Calculated properties

r2SCAN-D4/SMD//B3LYP-D4 with no outer waters gives the aqueous conversion of [Cu(C3H4N2)2]⁺ (linear, singlet, ligand bound by 2 ring N, protonated at ring N ×2) to [Cu(C3H4N2)2(H2O)]⁺ (T-shaped, singlet, ligand bound by 2 ring N, protonated at ring N ×2) (balanced by liquid water; ligand, in any protonation state: pyrazole) (remark: not checked against measurements) a standard Gibbs energy change at 25 °C of 5.2 kJ/mol.
ωB97M-V/SMD//B3LYP-D4 with no outer waters predicts that the aqueous conversion of [Co(C3H4N2)(OH)(H2O)4]⁺ (octahedral, quartet, ligand bound by 1 ring N, protonated at ring N) to [Co(C3H4N2)(OH)(H2O)3]⁺ (trigonal bipyramidal, quartet, ligand bound by 1 ring N, protonated at ring N) (balanced by liquid water; ligand, in any protonation state: imidazole) (remark: not checked against measurements) has a standard Gibbs energy change at 25 °C of 4.6 kJ/mol.